compound	space group	system	functional	result
potassium rhodium phosphide KRh2P2	I4/mmm	compare: elements	BEEF-vdW	BEEF-vdW formation energy -0.735 eV per atom; BEEF-vdW ensemble spread in E_form 0.053 eV per atom
Li-Rh-Al compound LiRh2Al	Fm-3m	compare: mixture	BEEF-vdW	BEEF-vdW formation energy -0.675 eV per atom; BEEF-vdW ensemble spread in E_form 0.119 eV per atom; spread in the energy relative to the mixture of competing phases 27 meV atom⁻¹; share of ensemble functionals that energetically favor it over the mixture of competing phases 30 %
CaTe3	P4/mmm	compare: mixture	BEEF-vdW	BEEF-vdW formation energy -0.775 eV per atom; BEEF-vdW ensemble spread in E_form 0.093 eV per atom; spread in the energy relative to the mixture of competing phases 37 meV atom⁻¹; share of ensemble functionals that energetically favor it over the mixture of competing phases 4 %
L21 HoCu2In	-	compare: mixture	BEEF-vdW	BEEF-vdW formation energy -0.340 eV per atom; BEEF-vdW ensemble spread in E_form 0.034 eV per atom; spread in the energy relative to the mixture of competing phases 28 meV atom⁻¹; share of ensemble functionals that energetically favor it over the mixture of competing phases 47 %
scandium rhodium phosphide ScRh6P4	P-6	compare: mixture	BEEF-vdW	BEEF-vdW formation energy -0.840 eV per atom; BEEF-vdW ensemble spread in E_form 0.142 eV per atom; spread in the energy relative to the mixture of competing phases 48 meV atom⁻¹; share of ensemble functionals that energetically favor it over the mixture of competing phases 30 %